With scalar-relativistic r²SCAN, we obtain for an isolated system of one neutral aluminum atom and one neutral osmium atom (lowest electronic state found, positive if the Os end is positive) a dipole moment μ at an interatomic distance of 0.25 Å of 0.61 D, a dipole moment μ at an interatomic distance of 0.3 Å of -0.40 D, a dipole moment μ at an interatomic distance of 0.35 Å of -1.01 D, a dipole moment μ at an interatomic distance of 0.4 Å of 0.24 D, a dipole moment μ at an interatomic distance of 0.45 Å of 0.35 D and a dipole moment μ at an interatomic distance of 0.5 Å of 1.90 D. With PBE0-D3(BJ)//ωB97X-D3(BJ), we obtain for the gas-phase dissociation ZnEtF → ZnEt + F (remark: not checked against measurements) a bond dissociation energy D_0 of 5.31 eV. With ωB97M-V//PBE0-D3(BJ), we obtain for the gas-phase reaction AlMe2(NiPr2) → AlHMe2 + iPrN=CMe2 (remark: not checked against measurements; the saddle lies below the separated products) an enthalpy of activation, ΔH‡, at T = 298 K for one step of 130.2 kJ mol⁻¹, a single-step Gibbs free energy barrier at 298 K and 1 bar of 133 kJ mol⁻¹, a single-step Gibbs free energy barrier at 500 K and 1 bar of 133 kJ mol⁻¹ and a single-step Gibbs free energy barrier at 700 K and 1 bar of 133 kJ mol⁻¹. Calculations on the gas-phase dissociative ionization e⁻ + IrO2H → IrO2⁺ + H + 2 e⁻ with r²SCAN-D4//ωB97X-D3(BJ) (remark: not checked against measurements) yield a thermochemical onset at 0 K of 14.07 eV. Calculations on the reaction CH₃N(CH₂)NH₂* + O* → CH₃N(CH)NH₂* + OH* on the W(110) surface with rev-vdW-DF2 (remark: not checked against measurements) yield a ΔEr (each adsorbed species calculated separately) of 0.57 eV. With r²SCAN on r²SCAN+rVV10 geometries, we obtain for a surface Ru atom (bonded to 9 Ru, and to I of the adsorbate; level with the adsorbate-free surface's top heavy atom; one of 5 alike) beside reacted SiH2I2 (split into Si (on Ru), 2 × H (on Ru) and 2 × I (on Ru)) on pristine Ru(0001) (coverage 0.99 per nm²) (remark: other products may be lower) an initial-state Bader charge of Ru (no core hole) of 0.00 e, a final-state Bader charge of Ru, including the core-hole charge of -0.28 e and a CLS_max − CLS_min for Ru 3d5/2 over like atoms (initial state) of 0.09 eV. With LAK on r²SCAN geometries, we obtain for a Ga atom (neighbours O at 1.85, 1.85, 1.85 and 1.87 Å; nearest metal Ga at 2.73 Å; 4.3 Å from the defect) at an O vacancy (charge +1; the missing O was bonded to 1 Ga and 3 Zn; nearest metals Ga at 2.0 Å, Zn at 2.2 Å, Zn at 2.3 Å, Zn at 2.7 Å and Zn at 3.3 Å) in amorphous Ga-Zn-O with Ga:Zn = 1:2 (remark: a learned potential made the glass; this form is never the stable one in HSE06) an atomic s spin population ρs in the PAW sphere of 0.002 electrons, a p-orbital spin population in the atom's PAW sphere of -0.001 electrons and a net spin of d character in the atom's projector augmented-wave sphere of 0.002 electrons. Calculations on a C atom (in C8H11O2Si; bonded to 3 H and O; one of 2 alike) of the adsorbed product of the step O-H* + SiPh(OMe)3 → O-SiPh(OMe)2* + MeOH on silanol-terminated SiO₂ (α-cristobalite, (101) face) with 4.9 single ≡Si–OH sites per nm² (coverage 0.61 per nm²) with HSE06 ΔSCF on r²SCAN+rVV10 geometries (remark: not checked against measurements; the product may have lower forms) yield a core-level C 1s binding-energy shift (relative to C bonded to 3 H and O in gaseous SiPh(OMe)3) of 0.02 eV. With r²SCAN+rVV10//rev-vdW-DF2, we obtain for the reaction MeCpH* → (MeCp)* + H* on Ir(111) (MeCpH: 1-methylcyclopentadiene) (remark: not checked against measurements) a ΔEr (each adsorbed species calculated separately) of -0.45 eV. Calculations on ruthenium in an interstitial position in monoclinic HfO₂ (charge +2, spin 1, about Ci symmetry, nucleus: Hf with 7 O at 2.03 to 2.23 Å, 3.8 Å from the atom with the most spin, mean of 2 alike) with PBEsol on HSE06 geometries (remark: hardly checked against measurements for such a metal; the ground state is unsure; the isotropic part lacks core polarization) yield a ¹⁷⁷Hf isotropic hyperfine parameter a_iso of 4.85 MHz and an axial part (A∥ − A_iso)/2 of the ¹⁷⁷Hf hyperfine tensor of 0.57 MHz. Calculations on CH₃F adsorbed on the Co(0001) surface with rev-vdW-DF2 (remark: this method missed its lab check) yield an adsorption energy E_ads (negative = bound) of -0.22 eV and a formation energy E_f with respect to gaseous CH₄, HF and H₂ of 0.89 eV. Calculations on a Ga atom (bonded to 4 O; 3.80 Å from the defect) at interstitial H (charge +1; as a hydroxyl; nearest metals Zn at 2.2 Å, Ga at 2.5 Å, Ga at 2.8 Å, Zn at 2.8 Å and In at 3.0 Å) in amorphous In-Ga-Zn-O (In:Ga:Zn = 3:1:2) with HSE06 on r²SCAN geometries (remark: such values missed their lab check; a learned potential made the glass) yield a ⁷¹Ga NMR quadrupolar coupling parameter C_Q of 12.7 MHz. With scalar-relativistic r²SCAN, we obtain for an isolated pair of neutral N and Ba atoms (lowest electronic state found, the interaction energy over the bare nuclei's repulsion) (remark: not checked against measurements) a screening function of the repulsive pair potential at 0.2 Å of 0.254, a screening function of the repulsive pair potential at 0.25 Å of 0.196, a screening function of the repulsive pair potential at 0.3 Å of 0.155, a screening function of the repulsive pair potential at 0.35 Å of 0.126, a screening function of the repulsive pair potential at 0.4 Å of 0.103 and a screening function of the repulsive pair potential at 0.45 Å of 0.0847. Calculations on antipolar orthorhombic (Pbca) HfO2 with Gd on 3.12% of the cation sites, Sc on 3.12% of the cation sites and compensating vacancies on 1.56% of the O sites (stress-free, one quasi-random Hf30GdScO63 cell) with r²SCAN+rVV10 yield an effective coordination number (ECN) of Gd of 6.9, a mean bond distance of Gd to its bonded neighbours of 2.333 Å, an effective coordination number (ECN) of Hf of 6.7, a mean bond distance of Hf to its bonded neighbours of 2.126 Å, an effective coordination number (ECN) of Sc of 6.8 and a mean bond distance of Sc to its bonded neighbours of 2.170 Å. Calculations on a zirconium substitutional on aluminum in alpha-Al₂O₃ [R3̄c, no. 167] (charge +1, no free-carrier scattering, 1e20 defects/cm³) with r²SCAN + T-matrix and Boltzmann transport (remark: this method missed its lab check on dopants that give free carriers; the defect's scattering is probably a little low) yield an average phonon-defect scattering rate at 2 THz of 1.2 ns⁻¹, an average phonon-defect scattering rate at 3 THz of 12 ns⁻¹, an average phonon-defect scattering rate at 4 THz of 220 ns⁻¹, an average phonon-defect scattering rate at 6 THz of 130 ns⁻¹, an average phonon-defect scattering rate at 8 THz of 110 ns⁻¹ and an average phonon-defect scattering rate at 12 THz of 140 ns⁻¹. With ωB97M-V/C-PCM//B3LYP-D4, we obtain for the aqueous reaction SiF₃-NHSi(OH)₃ + OH⁻ (Si–N scission, SiN_x cluster model) (3 further explicit waters, etchant at 1 mol/L, associative path) (remark: this method missed its lab check; ωB97M-V's Si-N barriers are far below those from measured etch rates) a ΔG‡(25 °C, largest rise from reactants or any earlier minimum) of 65.1 kJ mol⁻¹ and a log10 of the Eyring rate constant per bond (s⁻¹) at 25 °C and 1 M etchant of 1.4. Calculations on gaseous SnCl2(O2CH) (name: dichloro(formato)tin) with ωB97M-V//ωB97X-D3(BJ) (remark: not checked against measurements) yield an adiabatic ionisation energy of 7.92 eV. Calculations on H atom transfer from adsorbed CH₃CH₂C to the Al-terminated θ-CuAl₂(001) surface, leaving CH₃CHC* with r²SCAN+rVV10//rev-vdW-DF2 (remark: the same calculation in rev-vdW-DF2 missed its lab check; the surface itself rearranges) yield an energy barrier for the surface reaction from the adsorbed initial state of 1.24 eV. Calculations on a chromium substitutional on niobium in B-Nb₂O₅ with DD-RSH-CAM (remark: a charge may not be stable; this method missed its lab check) yield a minimum stable charge q_min of -3 e. Calculations on an In atom (bonded to 6 O; 3.71 Å from the defect) at interstitial H (charge -1; as H on metal; nearest metals In at 1.9 Å, In at 2.0 Å, In at 2.4 Å, Ga at 2.7 Å and Ga at 3.2 Å) in amorphous In-Ga-O with In:Ga = 2:1 with r²SCAN (remark: such values missed their lab check, which had only other elements; a learned potential made the glass; usually not the lowest form at this charge) yield a ¹¹⁵In quadrupolar coupling constant C_Q of -205 MHz and an EFG asymmetry parameter η of 0.41. With RPBE//rev-vdW-DF2, we obtain for the reaction SiF* + H* → HF* + Si* on Si-terminated hexagonal MoSi2(10-11) an Ea relative to separately adsorbed reactants of 2.00 eV. With HSE, we obtain for an N dangling bond (backed by two Si) near the interface of SiO2 on Si3N4 (model 2) (5.1 Å into the amorphous Si3N4 from interface 1) (remark: one site in one model) a net spin magnetic moment in charge state +1 of 0.00 μB, a distance from the N atom to its nearest bonded neighbour, N, charge state +1 of 1.55 Å and a Q(N) from IAO analysis, charge state +1 of -0.76 e. With scalar-relativistic MP2, we obtain for an isolated system of one neutral calcium atom and one neutral bromine atom (lowest electronic state found, head-on collision, by centre-of-mass energy) (remark: not checked against measurements) an internuclear separation at closest approach for E = 1000 eV of 0.540 Å. Calculations on an isolated pair of neutral V and Rb atoms (lowest electronic state found) with scalar-relativistic r²SCAN yield an energy of the second-lowest electron configuration found relative to the lowest at r = 1.8 Å of 0.27 eV, an energy of the second-lowest electron configuration found relative to the lowest at r = 2 Å of 0.04 eV, an energy of the second-lowest electron configuration found relative to the lowest at r = 2.2 Å of 0.22 eV, an energy of the second-lowest electron configuration found relative to the lowest at r = 2.4 Å of 0.04 eV, an energy of the second-lowest electron configuration found relative to the lowest at r = 2.6 Å of 0.16 eV and an energy of the second-lowest electron configuration found relative to the lowest at r = 2.8 Å of 0.23 eV.